At the Meep, on r2SCAN level, Ru5Ta2SiB2 (P4/mbm, No. 127) shows a 248 nm extinction ratio as a wire-grid polarizer of 35.3 dB and a 248 nm transmittance as a wire-grid polarizer of 47 %.
According to Meep, on r2SCAN, CoRh2O4 (Fd-3m) (gap: own, wavelength: 248, period: 100, width: 30, height: 150) has a 248 nm extinction ratio as a wire-grid polarizer of 17.8 dB and a 248 nm transmittance as a wire-grid polarizer of 55 %.